PBEsol on HSE06 geometries predicts that Ca on Sn's site in rutile SnO2 in P42/mnm (charge +1, spin 3/2, about Cs symmetry, nucleus: Sn with 6 O at 1.98 to 2.13 Å, 2.13 Å from the atom with the most spin) (remark: the ground state is unsure; not a gapped ground state in this method; the isotropic part lacks core polarization) has an isotropic component of the tin-119 hyperfine tensor of 53.7 MHz and an anisotropic part (A∥ − a)/2 of the ¹¹⁹Sn hyperfine interaction of 1.00 MHz.